[DD-r2SCAN] monoclinic Ga2O3, defect pair of H at an interstitial site and an O self-interstitial, lowest formation energy configuration for each q (remark: not checked against measurements): relaxation volume of the defect with charge -1, electron chemical potential at the VBM = 15.5 Å^3, ΔV_rel (q = -1, EF = EC) = 8.3 Å^3, ∂E^f/∂ε_biax, (001) plane, tensile ε > 0, q = -1, EF = VBM = -300 meV/%, first derivative of the defect formation energy with respect to tensile strain, [100] uniaxial stress, q = -1, Fermi level pinned at the top of the valence band = -74 meV/%
[r²SCAN] Al3 Ni2 (#164), Al-on-Ni antisite: defect relaxation volume (180-site supercell) = 9.0 Å^3, distance from the point-defect atom to the closest aluminum atom = 2.51 Å
[DD-r2SCAN] polar orthorhombic HfO2 (#29), defect pair of F on the O site and a missing O atom, lowest formation energy configuration for each q (remark: not checked against measurements): relaxation volume ΔV_rel of the 0 charge state = -0.8 Å^3
[GGA-PBEsol] Rh, Ni on a lattice site (remark: this method missed its lab check): Ω_rel = -2.5 Å^3, dE_f/dε for biaxial strain in the (111) plane, tension positive = 69 meV/%, strain derivative of the defect formation energy under uniaxial tension along [100] = 18 meV/%
[DD-r2SCAN] Si, C at an interstitial site, lowest formation energy configuration for each q: relaxation volume ΔV_rel of the 0 charge state = 7.9 Å^3, lowest (most negative or least positive) strain derivative of the formation energy among defect orientations, (001) biaxial tension, q = 0 = -153 meV/%, maximum dE_f/dε over defect orientations for biaxial tensile strain in the (001) plane, charge state 0 = 120 meV/%, minimum ∂E_form/∂ε over orientations, uniaxial tension along [110] with lateral relaxation, charge state 0 = -72 meV/%, strain derivative of the defect formation energy for uniaxial stress along [110] (tensile strain positive), charge state 0, maximum over defect orientations = 105 meV/%
[r²SCAN] Ga1 N1, defect pair of F on the N site and P on the N site, lowest formation energy configuration for each q (remark: not checked against measurements): relaxation volume ΔV_rel of the 0 charge state = 19.6 Å^3, dE_f/dε for biaxial strain in the (001) plane, tension positive, q = 0 = -292 meV/%, minimum ∂E_form/∂ε over orientations, uniaxial tension along [100] with lateral relaxation, charge state 0 = -165 meV/%, strain derivative of the defect formation energy for uniaxial stress along [100] (tensile strain positive), charge state 0, maximum over defect orientations = 8 meV/%
[r²SCAN] cubic diamond (C), Ag at an interstitial site, in the energetically most favorable arrangement on its migration route (remark: a rival form or path lies close; this method missed its lab check): relaxation volume ΔV_rel of the 0 charge state = 23.8 Å^3
[r²SCAN] Al1 N1, defect pair of Zr on the Al site and a missing N atom, lowest formation energy configuration for each q (remark: not checked against measurements): relaxation volume ΔV_rel of the 0 charge state = 6.4 Å^3, dE_f/dε for biaxial strain in the (001) plane, tension positive, q = 0 = -170 meV/%, minimum ∂E_form/∂ε over orientations, uniaxial tension along [100] with lateral relaxation, charge state 0 = -96 meV/%, strain derivative of the defect formation energy for uniaxial stress along [100] (tensile strain positive), charge state 0, maximum over defect orientations = -43 meV/%
[HSE06] bixbyite In2O3 (#206), defect pair of N on the O site and H at an interstitial site, lowest formation energy configuration for each q (remark: not checked against measurements): relaxation volume ΔV_rel of the 0 charge state = 3.5 Å^3, lowest (most negative or least positive) strain derivative of the formation energy among defect orientations, (001) biaxial tension, q = 0 = -53 meV/%, maximum dE_f/dε over defect orientations for biaxial tensile strain in the (001) plane, charge state 0 = -19 meV/%, minimum ∂E_form/∂ε over orientations, uniaxial tension along [110] with lateral relaxation, charge state 0 = -24 meV/%, strain derivative of the defect formation energy for uniaxial stress along [110] (tensile strain positive), charge state 0, maximum over defect orientations = 0 meV/%
[r²SCAN] Cu (#225), He at an interstitial site, alternative low-energy site, He coordinated by 6 Cu, 1.79 Å from the nearest ideal Cu position (remark: rough, from a coarse k-mesh): Ω_rel = 10.3 Å^3
[DD-r2SCAN] beta-Si3N4, C on the N site, lowest formation energy configuration for each q (remark: not checked against measurements): relaxation volume ΔV_rel of the 0 charge state = 4.1 Å^3
[r²SCAN] Ge, defect pair of C on a lattice site and H at an interstitial site, lowest formation energy configuration for each q: relaxation volume of the defect with charge -1, electron chemical potential at the VBM = -14.8 Å^3, ΔV_rel (q = -1, EF = EC) = -22.3 Å^3, ∂E^f/∂ε_biax, (001) plane, tensile ε > 0, q = -1, EF = VBM = 86 meV/%, strain derivative of the defect formation energy for uniaxial stress along [110] (tensile strain positive), charge state -1, EF at the VBM, minimum over defect orientations = -8 meV/%, max. dE_f/dε over orientations (uniaxial stress ∥ [110], tensile ε > 0, q = -1, EF = E_VBM) = 93 meV/%
[r²SCAN] A-type La2O3, Sc on the La site, lowest formation energy configuration for each q (remark: not checked against measurements): relaxation volume ΔV_rel of the 0 charge state = -5.6 Å^3, dE_f/dε for biaxial strain in the (001) plane, tension positive, q = 0 = 126 meV/%, dE_f/dε (uniaxial stress ∥ [100], tensile ε > 0, q = 0) = 24 meV/%
[HSE06] α-quartz SiO2, defect pair of As on the Si site and a missing O atom, lowest formation energy configuration for each q (remark: not checked against measurements): relaxation volume ΔV_rel of the 0 charge state = -1.8 Å^3
[HSE06] baddeleyite (ZrO2), Pt on the Zr site, lowest formation energy configuration for each q (remark: not checked against measurements): relaxation volume of the defect with charge +1, electron chemical potential at the VBM = 0.4 Å^3, ΔV_rel (q = +1, EF = EC) = -0.2 Å^3
[HSE06] Ga1 In1 O4 Zn1 (#10), O self-interstitial, ordered cation sublattice, most stable configuration taken separately for each charge state (remark: not checked against measurements): relaxation volume ΔV_rel of the 0 charge state = 10.6 Å^3, dE_f/dε for biaxial strain in the (001) plane, tension positive, q = 0 = -26 meV/%, dE_f/dε (uniaxial stress ∥ [100], tensile ε > 0, q = 0) = -35 meV/%
[DD-r2SCAN] HfSiO4 (I41/amd), vacancy of Hf next to interstitial H, in its lowest form at each charge (remark: not checked against measurements): relaxation volume of the defect with charge -1, electron chemical potential at the VBM = 3.9 Å^3, ΔV_rel (q = -1, EF = EC) = 0.0 Å^3, ∂E^f/∂ε_biax, (001) plane, tensile ε > 0, q = -1, EF = VBM = -9 meV/%, strain derivative of the defect formation energy for uniaxial stress along [100] (tensile strain positive), charge state -1, EF at the VBM, minimum over defect orientations = -64 meV/%, max. dE_f/dε over orientations (uniaxial stress ∥ [100], tensile ε > 0, q = -1, EF = E_VBM) = 56 meV/%
[RPBE] Pt, Ga on a lattice site (remark: the same calculation in PBEsol missed its lab check): Ω_rel = -1.1 Å^3, dE_f/dε for biaxial strain in the (111) plane, tension positive = 11 meV/%, strain derivative of the defect formation energy under uniaxial tension along [100] = 3 meV/%
[DD-r2SCAN] wurtzite ZnO (P63mc), Li on Zn's site next to a vacancy of Zn, in its lowest form at each charge (remark: not checked against measurements): relaxation volume of the defect with charge -2, electron chemical potential at the VBM = -0.6 Å^3, ΔV_rel (q = -2, EF = EC) = -5.5 Å^3, ∂E^f/∂ε_biax, (001) plane, tensile ε > 0, q = -2, EF = VBM = 6 meV/%, strain derivative of the defect formation energy for uniaxial stress along [100] (tensile strain positive), charge state -2, EF at the VBM, minimum over defect orientations = -1 meV/%, max. dE_f/dε over orientations (uniaxial stress ∥ [100], tensile ε > 0, q = -2, EF = E_VBM) = 7 meV/%
[HSE06] alpha-Al2O3 (R-3c), interstitial H, in its lowest form at each charge (remark: not checked against measurements): relaxation volume of the defect with charge -1, electron chemical potential at the VBM = 5.2 Å^3, ΔV_rel (q = -1, EF = EC) = -3.0 Å^3, ∂E^f/∂ε_biax, (001) plane, tensile ε > 0, q = -1, EF = VBM = -360 meV/%, first derivative of the defect formation energy with respect to tensile strain, [100] uniaxial stress, q = -1, Fermi level pinned at the top of the valence band = -126 meV/%
[r²SCAN] rutile SnO2 (P42/mnm), Ru on Sn's site, in its lowest form at each charge (remark: not checked against measurements): relaxation volume ΔV_rel of the 0 charge state = -4.1 Å^3
[HSE06] zinc-blende Si0.5Ge0.5 (#216), Ni at an interstitial site, atomically ordered alloy, global-minimum geometry for each charge state q (remark: not checked against measurements): relaxation volume ΔV_rel of the 0 charge state = 5.4 Å^3, dE_f/dε for biaxial strain in the (001) plane, tension positive, q = 0 = -37 meV/%, minimum ∂E_form/∂ε over orientations, uniaxial tension along [110] with lateral relaxation, charge state 0 = -25 meV/%, strain derivative of the defect formation energy for uniaxial stress along [110] (tensile strain positive), charge state 0, maximum over defect orientations = -11 meV/%
[GGA-PBEsol] hcp Co (P63/mmc), Au on Co's site (remark: the same calculation in RPBE missed its lab check): Ω_rel = 7.2 Å^3, dE_f/dε for biaxial strain in the (001) plane, tension positive = -166 meV/%, strain derivative of the defect formation energy under uniaxial tension along [100] = -49 meV/%
[r²SCAN] cubic Y2O3, Hf on the Y site, lowest formation energy configuration for each q (remark: not checked against measurements): relaxation volume ΔV_rel of the 0 charge state = -5.3 Å^3
[GGA-PBEsol] zinc-blende SiC, O at an interstitial site, in the energetically most favorable arrangement on its migration route (remark: depends on the cell's size; not checked against measurements): relaxation volume ΔV_rel of the 0 charge state = 9.9 Å^3
[r²SCAN] In1 P1, missing In atom, lowest formation energy configuration for each q: relaxation volume of the defect with charge -3, electron chemical potential at the VBM = -20.3 Å^3, ΔV_rel (q = -3, EF = EC) = -61.4 Å^3, ∂E^f/∂ε_biax, (001) plane, tensile ε > 0, q = -3, EF = VBM = 79 meV/%, first derivative of the defect formation energy with respect to tensile strain, [110] uniaxial stress, q = -3, Fermi level pinned at the top of the valence band = 39 meV/%
[GGA-PBEsol] Mo, defect pair of Ta on a lattice site and a Mo vacancy, in the energetically most favorable arrangement on its migration route (remark: a rival form or path lies close; this method missed its lab check): Ω_rel = -3.8 Å^3
[r²SCAN] Ni1 Si1 (#62), C on the Si site: defect relaxation volume (192-site supercell) = -5.5 Å^3, distance from the point-defect atom to the closest nickel atom = 1.93 Å, off-center displacement of the C defect atom = 0.32 Å, Bader net charge of the carbon atom forming the defect = -0.76 e
[DD-r2SCAN] ordered Hf0.5Zr0.5O2 (#7), missing O atom, atomically ordered alloy, global-minimum geometry for each charge state q (remark: not checked against measurements): relaxation volume ΔV_rel of the 0 charge state = -1.8 Å^3, dE_f/dε for biaxial strain in the (001) plane, tension positive, q = 0 = 8 meV/%, dE_f/dε (uniaxial stress ∥ [100], tensile ε > 0, q = 0) = 9 meV/%
[r²SCAN] Mg1 O1, defect pair of N on the O site and a missing O atom, lowest formation energy configuration for each q (remark: not checked against measurements): relaxation volume ΔV_rel of the 0 charge state = 5.6 Å^3
[r²SCAN] TiSi2 (Cmcm), interstitial F: defect relaxation volume (216-site supercell) = 16.5 Å^3, distance from the point-defect atom to the closest silicon atom = 1.69 Å, Bader net charge of the fluorine atom forming the defect = -0.98 e
[DD-r2SCAN] cubic BAs (F-43m), vacancy of B, in its lowest form at each charge (remark: the spin is unsure; not checked against measurements): relaxation volume of the defect with charge -1, electron chemical potential at the VBM = -1.5 Å^3, ΔV_rel (q = -1, EF = EC) = -0.5 Å^3, lowest (most negative or least positive) strain derivative of the formation energy among defect orientations, (001) biaxial tension, charge state -1, Fermi level at the valence band maximum = -26 meV/%, maximum dE_f/dε over defect orientations for biaxial tensile strain in the (001) plane, q = -1, EF at the VBM = 116 meV/%, strain derivative of the defect formation energy for uniaxial stress along [110] (tensile strain positive), charge state -1, EF at the VBM, minimum over defect orientations = -13 meV/%, max. dE_f/dε over orientations (uniaxial stress ∥ [110], tensile ε > 0, q = -1, EF = E_VBM) = 57 meV/%